DFT results

Formula & Space group & System & Functional & Remark & Shortest Mg–neighbor distance in the first coordination shell [Å] & Distance from magnesium to the furthest atom in its first coordination sphere [Å] \\
\hline
B1 Mg1 Na1 O3 & C2/c, #15 & - & PBE & - & 2.093 & 2.137 \\
Cd2 Mg1 O4 Zn1 & Cm, #8 & - & PBEsol & - & 1.948 & 2.042 \\
Mg1 O6 Sn5 & Pm, #6 & - & r2SCAN+D3(BJ) & - & 1.949 & 2.042 \\
MgZn2Te3 & Cm & - & r2SCAN & - & 2.748 & 2.792 \\
Ge2 Mg1 N4 Sn1 & Cm, #8 & - & r2SCAN & - & 2.056 & 2.114 \\
Cd1 Mg1 O8 W2 & P2, #3 & uniaxial strain ∥ [001]: +2.4% & r2SCAN & doubtful & 2.120 & 2.190 \\
Mg2 N4 Si1 Sn1 & C2, #5 & - & r2SCAN & - & 2.056 & 2.120 \\